We ran the study of adsorption in HSE06 (starting from r2SCAN's structures) on the (001) surface of TaCd6Al2 (I4/mmm) and found that its adsorption energy E_ads of O at the HSE06 level is 1.38 eV.